Calculated properties

compound, case, theory, kinetic energy of the H along the normal (at 2.14 fs) [eV], kinetic energy of the H along the normal (at 4.97 fs) [eV], kinetic energy of the H along the normal (at 9.25 fs) [eV], kinetic energy of the H along the normal (at 15.4 fs) [eV]
initially clean Si(100)-p(2×2) (asymmetric dimers) with 3.4 HF/nm² added, "recoil ejection of H from the surface, H atom 0.08 Å below the topmost atom, with 1 H-Si bond to the surface, 3.698 eV recoil along the outward surface normal, 1.18 nm² cell, 0 K, single trajectory", r2SCAN molecular dynamics, 2.58, 1.14, 0.49, 0.23